{"formula": "silicon nitride wet-etch step in which H2O cleaves the Si-N bond of the model cluster Si(OH)3-NHSiH3 in aqueous solution", "case": "+4 explicit H2O, pure H2O, associative, not the lowest path found", "xc": "LC-ωPBE-D3(BJ)/SMD//B3LYP-D4", "remark": "this method missed its lab check; ωB97M-V's Si-N barriers are far below those from measured etch rates", "maximum Gibbs energy rise from the reactants or any minimum to a later transition state at 25 °C [kJ mol⁻¹]": 90.5}
{"formula": "oxidative attack of H2O2 on the Si–Ge bond of the SiH2(GeH3)–GeH3 cluster model of SiGe in water", "case": "no further explicit waters, etchant at 1 mol/L, one-step oxidation", "xc": "ωB97M-V/SMD//B3LYP-D4", "remark": "this method missed its lab check; ωB97M-V's barriers for Ge and SiGe are far above those from measured etch rates", "maximum Gibbs energy rise from the reactants or any minimum to a later transition state at 25 °C [kJ mol⁻¹]": 163.6, "common logarithm of the transition-state theory (TST) rate per bond per second in 1 molar etchant at 25 °C": -15.9, "dilute-limit log k at 25 °C (k = second-order Eyring rate constant per bond in M⁻¹ s⁻¹)": -15.9}
{"formula": "cleavage of the Si–O bond by HF in water for the Si(OH)F2-OSiH3 cluster model of SiO2", "case": "associative alternative to the lowest reaction path identified, at 1 M etchant with 4 more explicit waters", "xc": "r2SCAN-D4/SMD//B3LYP-D4", "remark": "this method missed its lab check", "maximum Gibbs energy rise from the reactants or any minimum to a later transition state at 25 °C [kJ mol⁻¹]": 32.4}
{"formula": "Ti–O scission reaction between HCl and a water-solvated titanium silicate cluster (TiF3-OSi(OH)3)", "case": "1 M pre-complexed etchant, +3 explicit H2O, new metal-ligand bond forms first", "xc": "ωB97M-V/C-PCM//B3LYP-D4", "remark": "this method missed its lab check; rough, as its top isn't a saddle; the metal has fewer neighbors than in many solids, so may react far more easily than its film; the metal may hold too few waters; ωB97M-V's barriers on metals are below measured ones; forms with a further bridge, which can be much lower, were left out", "maximum Gibbs energy rise from the reactants or any minimum to a later transition state at 25 °C [kJ mol⁻¹]": 48.7, "log10(k_Eyring/s⁻¹) per bond at 25 °C with 1 mol/L pre-associated etchant": 4.3}
{"formula": "the aqueous cleavage of the Ge-Ge bond of Ge(OH)F2-GeH3 (a cluster model of germanium) by water", "case": "3 further explicit waters, in pure water, associative path", "xc": "ωB97M-V/C-PCM//B3LYP-D4", "remark": "this method missed its lab check; ωB97M-V's barriers for Ge and SiGe are far above those from measured etch rates", "maximum Gibbs energy rise from the reactants or any minimum to a later transition state at 25 °C [kJ mol⁻¹]": 185.5, "log10 of the Eyring rate constant per bond (s⁻¹) in pure water at 25 °C": -19.7}
{"formula": "aqueous-phase Ge-O bond scission by HCl in the SiGe oxide model cluster Ge(OH)F2-OSiH3", "case": "1 M pre-complexed etchant, +3 explicit H2O, associative route", "xc": "ωB97M-V/C-PCM//B3LYP-D4", "remark": "this method missed its lab check; another path, with a much lower barrier, may be taken instead", "maximum Gibbs energy rise from the reactants or any minimum to a later transition state at 25 °C [kJ mol⁻¹]": 33.5, "log10(k_Eyring/s⁻¹) per bond at 25 °C with 1 mol/L pre-associated etchant": 6.9}
{"formula": "Si-Si oxidation step for SiGeSn in aqueous H2O2 (cluster model: Si(SiH3)(SnH3)(OH)-SiH3)", "case": "3 extra explicit H2O, [etchant] = 1 M, multistep oxidation pathway", "xc": "PBE0-D3(BJ)/SMD//B3LYP-D4", "remark": "this method missed its lab check", "maximum Gibbs energy rise from the reactants or any minimum to a later transition state at 25 °C [kJ mol⁻¹]": 96.2, "common logarithm of the transition-state theory (TST) rate per bond per second in 1 molar etchant at 25 °C": -4.1}
{"formula": "aqueous cleavage of the Si-C bond of Si(OH)3-CH2F (a cluster model of a low-k film, as made or after a plasma) by HF2⁻", "case": "3 additional explicit water molecules, 1 M etchant, associative mechanism", "xc": "DLPNO-CCSD(T)/CBS//B3LYP-D4 plus ωB97M-V/SMD solvation", "remark": "this method missed its lab check; B3LYP-D4 and ωB97M-V disagree, so the saddle may be misplaced", "maximum Gibbs energy rise from the reactants or any minimum to a later transition state at 25 °C [kJ mol⁻¹]": 135.0, "common logarithm of the transition-state theory (TST) rate per bond per second in 1 molar etchant at 25 °C": -10.9}
{"formula": "the aqueous cleavage of the In-O bond of InCl2(H2O)-OIn(OH)2(H2O) (a cluster model of In2O3) by acid hydrolysis with H3O⁺", "case": "3 further explicit waters, etchant at 1 mol/L, hydrolysis", "xc": "ωB97M-V/C-PCM//B3LYP-D4", "remark": "this method missed its lab check; the metal has fewer neighbors than in many solids, so may react far more easily than its film; the metal may hold too few waters; ωB97M-V's barriers on metals are below measured ones; forms with a further bridge, which can be much lower, were left out", "maximum Gibbs energy rise from the reactants or any minimum to a later transition state at 25 °C [kJ mol⁻¹]": 58.4, "common logarithm of the transition-state theory (TST) rate per bond per second in 1 molar etchant at 25 °C": 2.6}
{"formula": "aqueous cleavage of the Si-O bond of Si(OH)2F-OH by F⁻ with NH4⁺", "case": "3 extra explicit H2O, [preassociated etchant] = 1 M, associative alternative to the lowest-energy path found", "xc": "LC-ωPBE-D3(BJ)/SMD//B3LYP-D4", "remark": "this method missed its lab check", "maximum Gibbs energy rise from the reactants or any minimum to a later transition state at 25 °C [kJ mol⁻¹]": 59.6}
{"formula": "hydrolysis of the Si-Si bond in SiH(SiH3)2-SiH3 (a cluster model of silicon) in aqueous solution", "case": "adduct-free direct route in pure H₂O, 2 explicit waters in addition to the reactants", "xc": "DLPNO-CCSD(T)/CBS//B3LYP-D4 plus ωB97M-V/SMD solvation", "remark": "this method missed its lab check", "maximum Gibbs energy rise from the reactants or any minimum to a later transition state at 25 °C [kJ mol⁻¹]": 169.2, "log10 of the Eyring rate constant per bond (s⁻¹) in pure water at 25 °C": -16.8}
{"formula": "Si-Si bond-breaking attack of OH⁻(aq) on the SiF3-Si(SiH3)3 cluster model of silicon", "case": "3 additional explicit water molecules, 1 M etchant, associative mechanism", "xc": "r2SCAN-D4/SMD//B3LYP-D4", "remark": "this method missed its lab check", "maximum Gibbs energy rise from the reactants or any minimum to a later transition state at 25 °C [kJ mol⁻¹]": 34.8, "common logarithm of the transition-state theory (TST) rate per bond per second in 1 molar etchant at 25 °C": 6.7}
{"formula": "the aqueous oxidation of the Si-H bond of SiH2(CH3)-H (a cluster model of hydrogen-rich SiC or SiCO) by peracetic acid", "case": "3 further explicit waters, etchant at 1 mol/L, an alternative to the lowest path found, one-step oxidation", "xc": "PBE0-D3(BJ)/SMD//B3LYP-D4", "remark": "this method missed its lab check", "maximum Gibbs energy rise from the reactants or any minimum to a later transition state at 25 °C [kJ mol⁻¹]": 128.2}
{"formula": "OH⁻-induced rupture of the Si–H bond of SiH2(OH)-H in aqueous media", "case": "associative alternative to the lowest reaction path identified, at 1 M etchant with 3 more explicit waters", "xc": "ωB97M-V/C-PCM//B3LYP-D4", "remark": "this method missed its lab check", "maximum Gibbs energy rise from the reactants or any minimum to a later transition state at 25 °C [kJ mol⁻¹]": 61.4}
{"formula": "hydrolysis of the Ge-Ge bond in Ge(GeH3)(OH)F-GeH3 (a cluster model of germanium) in aqueous solution", "case": "3 additional explicit water molecules, pure water, associative mechanism", "xc": "LC-ωPBE-D3(BJ)/SMD//B3LYP-D4", "remark": "this method missed its lab check; ωB97M-V's barriers for Ge and SiGe are far above those from measured etch rates", "maximum Gibbs energy rise from the reactants or any minimum to a later transition state at 25 °C [kJ mol⁻¹]": 151.8, "log10 of the Eyring rate constant per bond (s⁻¹) in pure water at 25 °C": -13.8}
{"formula": "the aqueous cleavage of the Si-O bond of Si(OH)F2-OSiH3 (a cluster model of SiO2) by OH⁻", "case": "6 further explicit waters, etchant at 1 mol/L, an alternative to the lowest path found, associative path", "xc": "LC-ωPBE-D3(BJ)/SMD//B3LYP-D4", "remark": "this method missed its lab check", "maximum Gibbs energy rise from the reactants or any minimum to a later transition state at 25 °C [kJ mol⁻¹]": 64.8}
{"formula": "attack by two HF(aq) on the SiN_x model cluster Si(OH)3-NHSi(OH)3 with rupture of the Si–N bond", "case": "1 M pre-complexed etchant, +3 explicit H2O, associative route", "xc": "ωB97M-V/C-PCM//B3LYP-D4", "remark": "this method missed its lab check; ωB97M-V's Si-N barriers are far below those from measured etch rates", "maximum Gibbs energy rise from the reactants or any minimum to a later transition state at 25 °C [kJ mol⁻¹]": 41.9, "log10(k_Eyring/s⁻¹) per bond at 25 °C with 1 mol/L pre-associated etchant": 5.4}
{"formula": "aqueous cleavage of the Si-O bond of Si(OH)F2-OH by HF2⁻ with NH4⁺", "case": "1 M pre-complexed etchant, +3 explicit H2O, associative route", "xc": "ωB97M-V/C-PCM//B3LYP-D4", "remark": "this method missed its lab check", "maximum Gibbs energy rise from the reactants or any minimum to a later transition state at 25 °C [kJ mol⁻¹]": 32.7, "log10(k_Eyring/s⁻¹) per bond at 25 °C with 1 mol/L pre-associated etchant": 7.1}
{"formula": "silicon nitride wet-etch step in which H2O cleaves the Si-N bond of the model cluster Si(NH2)3-NH2 in aqueous solution", "case": "1 further explicit water, in pure water, an alternative to the lowest path found, associative path", "xc": "ωB97M-V/C-PCM//B3LYP-D4", "remark": "this method missed its lab check; ωB97M-V's Si-N barriers are far below those from measured etch rates", "maximum Gibbs energy rise from the reactants or any minimum to a later transition state at 25 °C [kJ mol⁻¹]": 100.1}
{"formula": "Si–N bond scission by aqueous HF/HCl in the SiN_x model cluster Si(NH2)2(OH)-N(SiH3)2", "case": "1 M pre-complexed etchant, +3 explicit H2O, associative route", "xc": "PBE0-D3(BJ)/SMD//B3LYP-D4", "remark": "this method missed its lab check; probably overstates the barrier, as another protonated group would leave first; ωB97M-V's Si-N barriers are far below those from measured etch rates", "maximum Gibbs energy rise from the reactants or any minimum to a later transition state at 25 °C [kJ mol⁻¹]": 53.5, "log10(k_Eyring/s⁻¹) per bond at 25 °C with 1 mol/L pre-associated etchant": 3.4}
{"formula": "reaction in water of the HF2⁻ anion with the silicon nitride model compound Si(OH)3-NH2 to break the Si–N bond", "case": "without additional explicit water molecules, etchant 1 mol L⁻¹, associative route other than the lowest path found", "xc": "ωB97M-V/SMD//B3LYP-D4", "remark": "this method missed its lab check; with so few waters the barrier may be far off; ωB97M-V's Si-N barriers are far below those from measured etch rates", "maximum Gibbs energy rise from the reactants or any minimum to a later transition state at 25 °C [kJ mol⁻¹]": 55.6}
{"formula": "cleavage of the Si–N bond by HF in water for the SiF3-NHBH2 cluster model of SiBN", "case": "3 additional explicit water molecules, 1 M etchant, associative mechanism", "xc": "ωB97M-V/C-PCM//B3LYP-D4", "remark": "this method missed its lab check; ωB97M-V's Si-N barriers are far below those from measured etch rates", "maximum Gibbs energy rise from the reactants or any minimum to a later transition state at 25 °C [kJ mol⁻¹]": 54.9, "common logarithm of the transition-state theory (TST) rate per bond per second in 1 molar etchant at 25 °C": 3.2}
{"formula": "Sn–O bond cleavage in Sn(OH)3-OSn(OH)2CH3 (tin-oxo photoresist cluster model) by H3PO4 in aqueous solution", "case": "with 3 extra explicit water molecules and 1 M etchant, route where the new group first attaches to the metal", "xc": "r2SCAN-D4/SMD//B3LYP-D4", "remark": "this method missed its lab check; rough, as its top isn't a saddle; the metal has fewer neighbors than in many solids, so may react far more easily than its film; the metal may hold too few waters; ωB97M-V's barriers on metals are below measured ones; forms with a further bridge, which can be much lower, were left out", "maximum Gibbs energy rise from the reactants or any minimum to a later transition state at 25 °C [kJ mol⁻¹]": 41.3, "common logarithm of the transition-state theory (TST) rate per bond per second in 1 molar etchant at 25 °C": 5.6}
{"formula": "attack of the HO2⁻ anion on the Si-N bond of the silicon nitride model cluster Si(NH2)2(OH)-N(SiH3)2 in aqueous solution, cleaving it with the O-O bond of the anion preserved", "case": "associative alternative to the lowest reaction path identified, at 1 M etchant with 3 more explicit waters", "xc": "ωB97M-V/C-PCM//B3LYP-D4", "remark": "this method missed its lab check; ωB97M-V's Si-N barriers are far below those from measured etch rates", "maximum Gibbs energy rise from the reactants or any minimum to a later transition state at 25 °C [kJ mol⁻¹]": 65.7}